wurtzite AlN [P6_3mc, #186], substitutional ruthenium on the aluminum site (Ru_Al), charge -2, spin 3/2, about C3v symmetry, nucleus: Al with 4 N at 1.87 to 1.91 Å, 5.26 Å from the atom with the most spin, mean of 6 alike by HSE06 (remark: the isotropic part lacks core polarization) -> aluminum-27 A-tensor principal value closest to zero 1.38 MHz, intermediate-magnitude principal component of A(²⁷Al) 1.43 MHz, aluminum-27 A-tensor principal value with the largest magnitude 2.03 MHz